crystal & symmetry & case & theory & result \\
\hline
NiCu$_2$Al$_3$ & P$\bar{3}$m1 & H interstitial defect (H$_\text{i}$) & revTPSS & change of the cell's net moment with one H atom added 0.00 μB \\
ZrAl4C4 & P-3m1 & - & DFT-r2SCAN & bulk modulus 185 GPa \\
Ni13Pd4Zn2In5N4 & P4/mmm & (101) surface, no spin & DFT-r2SCAN & surface energy 1.42 J/m² \\
YGe$_3$ & P$\bar{6}$2m & - & DFT-r2SCAN & density 5.45 g/cm³; cohesive energy 4.29 eV/atom; states at Fermi level 0.227 per eV per atom \\